Simulation summary

[PBEsol] FePt5Zn4 (space group P4/mmm): lowest zone-centre optic mode frequency (negative when imaginary) = 42.71 cm^-1